At the TPSS level, t-lanthanum vanadate (+1% axial strain in the [100] direction) (remark: doubtful) shows a directionally averaged hole effective mass (harmonic mean) of 1.555 mₑ.
At the HSE06 hybrid DFT level, CoNi<sub>12</sub>Au<sub>3</sub> in P4/mmm (remark: doubtful: the cell isn't fully relaxed) shows a computed band-gap energy of 0.0 eV.
According to DFT (PBEsol), Pb<sub>2</sub>HgS<sub>3</sub> in I4/mmm has an average volume per atom of 24 Å³ per atom.
According to HSE06 hybrid DFT, LiYbAg<sub>2</sub>Sb<sub>2</sub> in P-3m1 ((0001) in-plane biaxial strain of +1.5%) has a computed band-gap energy of 0.0 eV.